First-principles data

a-InGaZnO4, In atom (with a share of the trapped electrons; neighbours O at 2.11, 2.12, 2.26 and 2.41 Å; nearest metal Ga at 2.64 Å; 4.52 Å from the defect) at interstitial H (charge -1; as a hydroxyl; nearest metals Ga at 2.4 Å, Zn at 2.6 Å, In at 2.8 Å, Ga at 3.1 Å and Zn at 3.3 Å) by LAK ΔSCF on r2SCAN geometries (remark: not checked against measurements; a learned potential made the glass; metals trap two of the electrons, and in HSE06 such forms are almost never as stable as charge +1; includes a lasting rearrangement of the glass; without the cell's charged background, about 0.2 eV higher per unit of positive charge) -> In 3d chemical shift in binding energy, referenced to the average of all In sites in the defect-free film -0.32 eV